## Li2PtAl [F-43m]
RPA on RPBE's orbitals, for r2SCAN's lowest face results
RPA surface energy: 0.95 J/m^2

## trigonal Na2C13(BH4) [P3, #143]
r2SCAN+rVV10 results
magnetic moment: 0.00 μB per atom

## triclinic NbTeSeI2 [P-1, #2]
r2SCAN+rVV10 results
shear modulus μ: 13 GPa
elastic modulus: 33 GPa

## cubic Y7ThN8 [Fm-3m, #225]
r2SCAN, for its lowest face results
surface energy: 1.12 J/m^2
work function Φ: 1.80 eV

## Gd12Mg3Al10Si6O48 [R-3]
r²SCAN results
remark: the magnetic order is undecided
largest atomic magnetic moment: 6.87 μB
magnetic polarization J: 0.00 T
lowest energy among non-FM spin configurations, referenced to FM: -1 meV per magnetic atom

## hexagonal MoO3 [P-62m, #189]
G₀W₀@r2SCAN (with r2SCAN's spin-orbit coupling added) results
calculated direct bandgap E_g,dir (G0W0 with SOC): 3.87 eV
calculated E_g,dir − E_g (G0W0+SOC): 0.44 eV

## orthorhombic Al3AsS3 [C2221, #20], germanium-for-arsenic substitution
the study of a defect (r2SCAN+rVV10, against HSE06's band edges, with one trapped carrier's self-interaction removed) results
defect formation energy E_f (E_F at midgap, most favorable chemical potentials): 1.15 eV

## rhombohedral GaGeSe [R-3m, #166]
HSE results
calculated E_g: 1.10 eV